Calculated properties

SrCuInSe3 (P21/m) by r²SCAN+rVV10 -> mean on-site interatomic force constant (IFC) for Sr 64 N/m, mean on-site interatomic force constant (IFC) for Cu 66 N/m, mean on-site interatomic force constant (IFC) for In 100 N/m, mean on-site interatomic force constant (IFC) for Se 93 N/m
CsB₃H₈ (cesium octahydrotriborate) (Cmcm, No. 63) by r2SCAN -> mean on-site interatomic force constant (IFC) for Cs 24 N/m, mean on-site interatomic force constant (IFC) for B 460 N/m, mean on-site interatomic force constant (IFC) for H 144 N/m
yttrium vanadium sulfide YVS₃ (Pnma, No. 62) by r2SCAN -> mean on-site interatomic force constant (IFC) for Y 115 N/m, mean on-site interatomic force constant (IFC) for V 136 N/m, mean on-site interatomic force constant (IFC) for S 124 N/m
CaMg₂SbN (P4/mmm, No. 123) by r2SCAN -> mean on-site interatomic force constant (IFC) for Ca 132 N/m, mean on-site interatomic force constant (IFC) for Mg 79 N/m, mean on-site interatomic force constant (IFC) for Sb 96 N/m, mean on-site interatomic force constant (IFC) for N 138 N/m